| Compound | Symmetry | System | Functional | Remark | net spin moment [μB per atom] |
|---|---|---|---|---|---|
| MoCo5 | P-62m | (10-10) surface, 15.1 Å film | r²SCAN | doubtful | 1.20 |
| Fe4Co3Pd (100) | I4/mmm | 5.8 Å film | HSE | - | 2.33 |
| GdCu2Si2 | I4/mmm | (100) surface, 5.9 Å film | GGA-PBEsol | - | 1.43 |
| rutile VO2 (101) | P42/mnm | 7.2 Å film | HSE03 | - | 0.33 |
| tetragonal perovskite KMnF3 | I4/mcm | - | PBEsol+U | not the ground state | 1.00 |
| gamma-MnSe (10-10) | - | 3.6 Å film | GGA-PBEsol | not the ground state; doubtful: the k-mesh, or the interpolation on it, may be too coarse | 2.48 |
| NbMn2S6 | C2/m | sheet, 1 layer | r2SCAN+rVV10 | - | 0.58 |
| HfFeNiSi2 (100) | I-4m2 | 5.5 Å film | r²SCAN | - | 0.50 |
| NiGeO3 (11-20) | R-3 | 9.9 Å film | r2SCAN+rVV10 | - | 0.40 |
| MnPdO4 | C2/m | sheet, 2 layers | HISS | not the ground state | 0.50 |
| SrIr2O6 | P-31m | - | TPSS | - | 0.22 |
| La3Cu2Sn2 (100) | Immm | 6.6 Å film | r²SCAN | - | 0.28 |